Calculated properties

Ir4Rh5Ni (space group P4/mmm, tetragonal) by GGA-PBEsol -> computed E_gap 0.00 eV
ZnMoO4 (space group C2/m), neutral Kr interstitial, 24-atom cell, from the pure elements by r²SCAN -> defect formation enthalpy ΔH_f 2.60 eV
Hf4C2SiGe (space group P-6m2, hexagonal) by HSE -> mean density of states in a window of roughly ±0.4 eV centred on E_F 0.305 states/eV per atom
Pt2NiCuAl6 (space group Cm) by r²SCAN+rVV10 -> computed E_gap 0.00 eV
Hf2ZrTiPd4Ge8 (space group I4mm) by GGA-PBEsol -> longitudinal wave speed c_L in a polycrystal 4.880 km s⁻¹, aggregate shear-wave velocity V_S 2.703 km s⁻¹, Debye temperature derived from elastic moduli 352.9 K
AgSbO2 (space group P21/m, monoclinic) by GGA-PBEsol -> volume 17.0 Å^3/atom
Co2AlGe (space group P4/mmm, tetragonal), neutral V_Ge, 32-atom supercell, elemental reference states by TM (remark: doubtful: it includes the strain energy of another functional's geometry) -> defect formation enthalpy ΔH_f 2.13 eV
Al2Te2S3 (space group C2/m, monoclinic) by r²SCAN+D3(BJ) -> lattice parameter along the a axis 13.43 angstrom, unit cell dimension b 3.755 angstrom, c-axis length 8.830 angstrom, calculated density 3.736 g/cm3, average nearest-neighbor distance 2.436 angstrom, lattice parameter β (conventional cell) 126.0 deg
Fe8Zn (space group I4/mmm, tetragonal) by GGA-PBEsol -> lowest Γ-point phonon frequency excluding acoustic modes (imaginary reported as negative) 107.2 1/cm
Ti12In3Sn (space group Pmmm) by GGA-PBEsol -> mean density of states in a window of roughly ±0.4 eV centred on E_F 1.427 states/eV per atom
K2Na2PdPtAs4 (space group C2/m) by HSE -> average distance between Pd and its 4 nearest neighbours 2.500 angstrom, average distance between Pt and its 4 nearest neighbours 2.494 angstrom
Ga7P2Sb5 (space group Cm, monoclinic), neutral Sb_P (site 1 of 2), 42-atom supercell, elemental reference states by TM (remark: doubtful: it includes the strain energy of another functional's geometry) -> defect formation enthalpy ΔH_f -0.04 eV
InAl4Sb5 (space group I-4), (100) surface, 4.9 Å film by HSE (remark: doubtful: it includes the strain energy of another functional's geometry) -> surface formation energy 0.93 J/m²
ordered In0.75Al0.25N (space group Pm, monoclinic), neutral V_Al (site 1 of 2), 32-atom supercell, elemental reference states by r²SCAN+D3(BJ) -> defect formation enthalpy ΔH_f 9.17 eV
In4Ga3P6As (space group Imm2, orthorhombic), Sb_P (site 6 of 6), 1-in-12 replacement by HSE (remark: doubtful: it includes the strain energy of another functional's geometry) -> energy of substitution 0.67 eV
ScHfAg4 (space group P4/mmm), (101) surface, 13.0 Å film by MS1 -> work function Φ 4.32 eV
AgHg2AlSe4 (space group I-42m) by r²SCAN+SOC -> electron effective mass 0.06 mₑ
SrWO4 (space group C2/c, monoclinic), Ag_Sr, 1-in-4 replacement by DFT-LDA (remark: doubtful: it includes the strain energy of another functional's geometry) -> energy of substitution 9.04 eV
ordered InP0.5Sb0.5 (space group C2, monoclinic), (1 0 0) facet, 10.9 Å thick film by DFT-LDA -> ionisation energy 4.91 eV
TiCr (space group P63/mmc), V substituting for Cr, 1 in 18 by r²SCAN+rVV10 -> energy of substitution -0.02 eV
In3GaAsSb3 (space group R3m, rhombohedral), (11-20) facet, 8.9 Å thick film by r²SCAN+D3(BJ) (remark: doubtful: it includes the strain energy of another functional's geometry) -> surface formation energy 0.56 J/m²
Sc2Rh5GaB2 (space group P4/mbm, tetragonal), neutral Ga_Rh (14-fold site), 40-atom supercell by GGA-PBEsol -> mean density of states in a window of roughly ±0.4 eV centred on E_F 0.327 states/eV per atom
NiB4 (space group R-3m, rhombohedral) by HSE12s -> computed E_gap 0.00 eV
CrAu3 (space group I4/mmm, tetragonal) by r²SCAN -> lattice parameter along the a axis 4.119 angstrom, c-axis length 16.02 angstrom